| compound | space group | case | theory | remark | surface energy [J/m²] |
|---|---|---|---|---|---|
| RbSrSb(100) | P4/nmm | 14.0 Å film | LDA | doubtful: it includes the strain energy of another functional's geometry | 0.41 |
| CrRh(110) | P4/mmm | 11.1 Å film | r2SCAN+rVV10 | doubtful: it includes the strain energy of another functional's geometry | 1.77 |
| Ag2CuSbSe4(100) | I-42m | 8.6 Å film | BEEF-vdW | doubtful: it includes the strain energy of another functional's geometry | 0.41 |
| CaIrGaAl | R3m | (11-20) surface, 8.5 Å film | r2SCAN+SOC | doubtful: it includes the strain energy of another functional's geometry | 1.35 |
| OsGa2 | Fddd | (001) surface, 8.7 Å film | GGA-PBEsol | - | 2.03 |
| TiAg2(10-11) | P6/mmm | 6.7 Å film | OFR2 | doubtful: it includes the strain energy of another functional's geometry | 1.37 |
| KAgInCl6 | C2 | (100) surface, 3.5 Å film | GGA-PBEsol | - | 0.13 |
| Ti3Pt2NiSi3(010) | Imm2 | 12.2 Å film | SevenNet-l3i5+D3(BJ) (machine-learned potential) | - | 2.24 |
| MgZn3O4(010) | Cmcm | 7.8 Å film | HSE12s | doubtful: it includes the strain energy of another functional's geometry | 2.86 |
| Au2SnBi2(010) | P2_1/m | 6.5 Å film | r2SCAN+SOC | doubtful: it includes the strain energy of another functional's geometry | 0.39 |
| Pd7In | I4/mmm | (100) surface, 9.8 Å film | HSE | doubtful: it includes the strain energy of another functional's geometry | 1.44 |
| SrAu2AgGe(100) | Imm2 | 8.8 Å film | r²SCAN | - | 0.84 |
| MgRh2In(110) | Fm-3m | 8.9 Å film | LDA | doubtful: it includes the strain energy of another functional's geometry | 1.83 |
| β-TaNO | P21/c | (100) surface, 14.7 Å film | SevenNet-l3i5 (machine-learned potential) | - | 1.24 |
| TiNbAl | P63/mmc | (11-20) surface, 9.2 Å film | SCAN+rVV10 | - | 2.46 |
| SrTiSb2(11-20) | R-3m | 4.1 Å film | PET-OMAD-S (machine-learned potential) | - | 0.57 |